With GGA-PBE, we obtain for TiNiSi [P4/nmm, tetragonal] a lattice constant a of 3.608 Å, a lattice constant c of 6.207 Å, a density of 5.533 g/cm³, a mean distance to the nearest neighbour of 2.436 Å and a shortest distance between two atoms of 2.356 Å.
Calculations on a freestanding sheet of Sb₂Se₂Te [R3m, rhombohedral] (3 layers) with HSE06@PBE yield a calculated band gap of 0.26 eV.
With SevenNet-0 (machine-learned potential), we obtain for η-AuSn₄ [Ccce, orthorhombic] a formation energy of -0.10 eV/atom. In the lab, AuSn4 (phase not stated) shows a formation enthalpy of -9.25 kcal/mol (298.15 K).
Calculations on the (110) surface of VNiSi [F-43m] (7.7 Å film) with GGA-PBE yield a largest spin moment on one atom of 0.000 μB.
Calculations on a neutral S interstitial in NaLuS2 [R-3m] (28-atom cell) with r²SCAN yield a calculated widest gap near the Fermi level of 2.631 eV and a calculated gap between filled and empty levels of 2.631 eV.
Calculations on a thin film exposing the (010) face of Ga₂AlNP₂ (about 7 Å thick (on the ordered crystal's own axes)) with GGA-PBE yield an ionization potential of 5.53 eV.
With GGA-PBEsol, we obtain for the Ga₂AsCl(010) surface [Pmn2₁, orthorhombic] (8.4 Å film) (remark: doubtful: the cell's symmetry or starting geometry may have kept it from a lower structure) a surface energy of 0.66 J/m2.
With GGA-PBEsol, we obtain for the rocksalt indium mononitride(001) surface (7.0 Å film) (remark: doubtful) a density of states within about 0.2 eV of the Fermi level of 0.131 states/eV per atom.
Calculations on the LaCuSbO(100) surface [P4/nmm, tetragonal] (8.2 Å film) with GGA-PBE yield a density of states within about 0.2 eV of the Fermi level of 0.382 states/eV per atom.
Calculations on AlTaO₄ (aluminum orthotantalate) [Cmc2₁, orthorhombic] with GGA-PBE yield a formation energy of -2.70 eV/atom.
With MACE-MPA-0+D3(BJ) (machine-learned potential), we obtain for Zn at the Li position (Zn_Li) (site 1 of 2) in Li₄NaF₅ [I4/mmm, tetragonal] (1 in 20) a substitution energy of 2.46 eV.
Calculations on CdHgSTe [R3m, rhombohedral] with HSE yield a calculated gap between filled and empty levels of 0.177 eV.
Calculations on the Al₂BN₃(100) surface [Cmc2₁, orthorhombic] (4.5 Å film) with PBE0@PBE yield a calculated smallest direct gap of 3.603 eV.
Calculations on a freestanding sheet of BiSbSe₂Te [R3m, rhombohedral] (1 layer) with optB88-vdW yield an ionization potential of 5.79 eV.
With HSE06@PBE, we obtain for a neutral Te vacancy in a sheet of WSeTe (36-atom cell) (remark: doubtful) an ionization potential of 5.48 eV.
Calculations on the rutile molybdenum(IV) oxide(001) surface [P4₂/mnm, tetragonal] (7.9 Å film) with RPBE (remark: doubtful: the cells may differ in a second way, such as a distortion that only some of them made, so their differences needn't come from the stated change) yield a density of states within about 0.2 eV of the Fermi level of 0.548 states/eV per atom, a spin polarisation near the Fermi level of 3.71 % and a largest spin moment on one atom of 0.119 μB.